Calculated properties

Mg3Y2As4 (P-43m), -0.75% biaxial strain in the (001) plane
functional: DFT-PBE
m$_e$*: 0.44 m_0